First-principles data

Q: What does DFT (PBEsol) give for Y3FeIn [Pm-3m]?
A: The density of states N(E) averaged over approximately E_F ± 0.2 eV is 0.806 states/eV per atom.

Q: What does r2SCAN meta-GGA give for Ni2AgCuAl6 [P3m1] (+4.5% [0001]/[11-20] shear strain)?
A: The density of states N(E) averaged over approximately E_F ± 0.2 eV is 0.195 states/eV per atom, the ΔE vs. the undeformed cell is 7.419 meV per atom and the shear component of the stress tensor is 3.642 GPa.